Computed values

## α-quartz SiO2(0001) with 9.7 F per nm², etch step (*O)2SiF2 + Cl(g) → (*O)SiClF2 + *O• (Cl• breaking the Si-O back bond, from the Si side), 1.44 nm² cell
rev-vdW-DF2//r²SCAN+rVV10 results
remark: r2SCAN+rVV10 missed its lab check on barriers; semilocal DFT tends to lower or remove radicals' barriers; without the halogen atom's spin-orbit coupling
E_TS − E_separated reactants: 1.09 eV

## gallium(III) nitride (GaN), Ir dopant on a Ga site (Ir_Ga), charge -1, spin 3/2, about C3v symmetry, nucleus: Ga with 4 N at 1.90 to 1.96 Å, 3.19 Å from the atom with the most spin, mean of 6 alike
HSE results
remark: the isotropic part lacks core polarization
⁶⁹Ga A-tensor eigenvalue of least magnitude: -0.44 MHz
intermediate-magnitude principal value of the ⁶⁹Ga hyperfine tensor: -1.76 MHz
⁶⁹Ga principal hyperfine coupling constant (largest in magnitude): -2.95 MHz

## a-In–Ga–Zn–O with cation ratio In:Ga:Zn = 2:3:1, O atom (bonded to 2 In, 1 Ga and 1 Zn; 2.69 Å from the defect) at an O vacancy holding one H (charge -1; as H on metal; the missing O was bonded to 1 In, 1 Ga and 1 Zn; nearest metals In at 1.8 Å, Zn at 2.1 Å, Ga at 2.3 Å, In at 3.2 Å and In at 3.3 Å)
r²SCAN results
remark: such values missed their lab check; a learned potential made the glass; it may ionize in a larger cell; metals trap two of the electrons, and in HSE06 such forms are almost never as stable as charge +1; includes a lasting rearrangement of the glass
C_Q(¹⁷O): -2.50 MHz
quadrupole asymmetry parameter η: 0.21

## bilayer of MoSiGeN4 (N-Si-N-Mo-N-Ge-N from the bottom) on MoSiGeN4 (N-Ge-N-Mo-N-Si-N from the bottom) with its upper layer shifted 5/6 of the cell's long diagonal from AbBcBbA AcCbCcA stacking, sites lettered from the bottom, anions in capitals, AbBcBbA BaAcAaB is at 1/3
r²SCAN+rVV10 results
remark: not checked against measurements
relative energy with respect to AbBcBbA BaAcAaB stacking: 70.53 meV per unit cell
interlayer gap Δz between the interfacial atomic planes: 3.299 Å

## reaction TiCl4* + Al* → TiCl3* + AlCl* on Al-terminated γ-TiAl(110) precovered with 17.5 Al per nm², 1.37 nm² surface supercell
harmonic transition-state theory on optB88-vdW//rev-vdW-DF2 results
remark: the same calculation in rev-vdW-DF2 missed its lab check on clean surfaces' barriers; the barrier may be too low, as DFT didn't follow the whole path; DFT didn't follow the whole path; may be too fast, as any rise to the separated fragments isn't counted
log10 of the site-normalized forward rate constant in s⁻¹ at unit coverages, 200 °C: 9.8
log10 of the site-normalized forward rate constant in s⁻¹ at unit coverages, 300 °C: 10.4
log10 of the site-normalized forward rate constant in s⁻¹ at unit coverages, 400 °C: 10.9

## substitutional defect Zn_Se in an unsupported 2H-WSe2 sheet one monolayer thick
dielectric-dependent range-separated hybrid r²SCAN results
remark: such values missed their lab check
charge-state transition level (+1/0) referenced to the VBM: 0.50 eV
charge-state transition level (+1/0) under the CBM: 2.08 eV
absolute (+1/0) transition level (vacuum level = 0): -5.27 eV
charge-state transition level (0/−1) referenced to the VBM: 1.74 eV
charge-state transition level (0/−1) under the CBM: 0.84 eV
absolute (0/-1) transition level (vacuum level = 0): -4.03 eV

## ordered Mg0.5Zn0.5O (space group Pmc2_1, orthorhombic), Ru dopant on a Mg site (Ru_Mg), ordered alloy, chemical potentials referenced to the elemental phases
r²SCAN with HSE06 band edges results
remark: not checked against measurements
formation energy with the Fermi level at midgap: 5.87 eV
favoured charge state with the Fermi energy at the middle of the band gap: 1 e

## MoC (space group P-6m2), K on Mo's site, rich limits set by the pure elements or spontaneous vacancies, ignoring other compounds
RPBE on r²SCAN geometries results
remark: not checked against measurements
dissolution energy of K from bulk K (Mo-rich): 10.10 eV
dissolution energy of K from bulk K (C-rich): 9.73 eV

## oxygen vacancy near the interface between amorphous Al2O3 and ZnO(11-20), 3.5 Å deep in the a-Al2O3 layer measured from interface 2, bonded to 3 Al
TASK results
remark: one site in one model; a nearby site is lower; a lower state of another sort isn't counted; not converged with the cell's size; a lower structure may be missing; the same calculation in HSE06 missed its lab check
energy of the +2/+1 transition level relative to the valence-band edge of ZnO: 1.98 eV

## gaseous NEtMe2, name: ethyldimethylamine
binary-encounter-Bethe (BEB) theory on G0W0 levels//ωB97X-D3(BJ) results
remark: not checked against measurements
electron kinetic energy at the ionisation cross-section peak (E_peak): 74 eV

## indium(III) arsenide (InAs), Co dopant on an In site (Co_In), 300 K, defect conc. 1E20/cm3, q = -1, 3 unpaired e⁻, relaxation-time approx., excl. free-carrier scattering
HSE06 (partly with r²SCAN force constants) + T-matrix and Boltzmann transport results
remark: the same calculation in r2SCAN missed its lab check on dopants that give free carriers; the defect's scattering is probably a little low; leaves out scattering by the defect's spin or reorientation
frequency below which phonons contribute 50% of κ_L: 1.1 THz
phonon MFP Λ at κ_cum/κ_L = 50%: 450 nm

## Na2Si2O5 (amorphous), one H2O molecule, at one cell's bottleneck, in a ring of 1 Na, 5 Si and 6 O atoms, centred 2.21 Å from the nearest atom of the undisturbed glass, closest contact H to O 1.58 Å, at the transition state
r²SCAN+rVV10 results
remark: a learned potential made the glass; for the intact gas, which may also react with the glass; a lower path may be missing
rigid-host harmonic ω_max of the guest: 3610 1/cm
2nd highest harmonic frequency of the guest (host atoms fixed): 3480 1/cm
3rd highest harmonic frequency of the guest (host atoms fixed): 1640 1/cm
4th highest harmonic frequency of the guest (host atoms fixed): 760 1/cm
5th highest harmonic frequency of the guest (host atoms fixed): 710 1/cm
6th highest harmonic frequency of the guest (host atoms fixed): 640 1/cm

## elementary step CH3CH2OH* → CH3CH2O* + H* on N(CH3)2-covered Mo(110) with 4.5 preadsorbed N(CH3)2 per nm², 1.12 nm² surface supercell
rev-vdW-DF2 results
remark: this method missed its lab check on clean surfaces' barriers; the layer rearranges into a higher form than its reference, and a lower one may exist; any barrier to entering the layer is left out
TS energy vs. gas-phase reactant: -0.06 eV

## a-In–Ga–Zn–O with cation ratio In:Ga:Zn = 2:1:1, O atom (of a hydroxyl; neighbours In at 2.13 Å (which has 4 O), In at 2.39 Å (6 O), In at 2.57 Å (6 O); H at 0.968 Å; 0.97 Å from the defect) at interstitial H (charge +1; as a hydroxyl; nearest metals In at 2.6 Å, In at 2.8 Å, In at 2.8 Å, In at 3.0 Å and Ga at 3.1 Å), convolved with a 1 eV broadening function, energies calibrated on the observed peak of ZnO
r²SCAN with half a core hole results
remark: not checked against measurements; a learned potential made the glass
O K-edge absorption cross section at the 1st of 3 peaks: 1.09 Mb
oxygen K-edge photoabsorption cross section at peak 2 of 3: 1.14 Mb
O K-edge absorption cross section at the 3rd of 3 peaks: 0.67 Mb

## transition state of the gas-phase ligand exchange CoCl2 + Al(N(CH3)2)3 → Co(N(CH3)2)Cl + Al(N(CH3)2)2Cl, quartet pathway
ωB97X-D3(BJ) results
d(Co–Cl) of the breaking bond: 2.16 Å
Mayer bond order of the breaking Co–Cl bond: 0.93
d(Al–N) of the breaking bond: 1.87 Å
Mayer bond order of the breaking Al–N bond: 0.75
length of the developing cobalt–nitrogen bond: 2.07 Å
MBO(Co···N) for the bond being formed: 0.49

## amorphous In-Zn oxide (In:Zn = 5:1), O atom (bonded to 3 In and 1 Zn at 2.02 to 2.30 Å), defect-free, quenched sample 5
LAK on r²SCAN geometries results
remark: such values missed their lab check; a learned potential made the glass
C_Q(¹⁷O): -2.22 MHz